Cu3MoZn2 (P4/mmm, tetragonal) was studied in PET-OMat-S (machine-learned potential), where its compression modulus equals 135 GPa.
Within DFT-r2SCAN, MgAgAs-type LuNiSb is found to have a computed Eg of 0.31 eV.
Within DFT-r2SCAN, NiSn (P63/mmc) (on the lattice of AuSn) is found to have a computed Eg of 0.00 eV.
MoN3Y (Cmcm, orthorhombic) was studied in DFT-PBEsol, where its electron band mass equals 0.74 m_0.